At the HSE06+D3(BJ) level, AsOF (Pnma, orthorhombic) shows a mean atomic volume of 14.3 Å^3/atom.